First-principles data

When cubic CaCoO3 is calculated with LAK, the electronic DOS in a window of about ±0.2 eV centered on the Fermi energy is 0.540 states/eV per atom, the DOS spin polarization near EF is -69.80 % and the largest atomic spin magnetic moment is 2.234 μ_B. We ran PBE on TiFePdSi2 [I-4m2] and found that its electronic DOS in a window of about ±0.2 eV centered on the Fermi energy is 0.670 states/eV per atom.